Computed values

formula & symmetry & theory & result \\
\hline
Hg(PF6)Cl & No. 5 & r2SCAN+rVV10 & mean Bader basin volume V_Bader of Hg 20.6 Å^3; mean Bader basin volume V_Bader of P 2.2 Å^3; mean Bader basin volume V_Bader of Cl 25.2 Å^3; mean Bader basin volume V_Bader of F 13.6 Å^3 \\
BaAg3Si & No. 107 & DFT-r2SCAN & mean Bader basin volume V_Bader of Ba 26.2 Å^3; mean Bader basin volume V_Bader of Ag 23.1 Å^3; mean Bader basin volume V_Bader of Si 20.4 Å^3 \\
C6H2CaO4S & No. 57 & r2SCAN+rVV10 & mean Bader basin volume V_Bader of Ca 12.4 Å^3; mean Bader basin volume V_Bader of H 5.7 Å^3; mean Bader basin volume V_Bader of C 8.5 Å^3; mean Bader basin volume V_Bader of O 17.3 Å^3; mean Bader basin volume V_Bader of S 20.3 Å^3 \\
C16H11NO3 & P-1 & r2SCAN+rVV10 & mean Bader basin volume V_Bader of C 9.6 Å^3; mean Bader basin volume V_Bader of H 5.5 Å^3; mean Bader basin volume V_Bader of O 17.0 Å^3; mean Bader basin volume V_Bader of N 13.3 Å^3 \\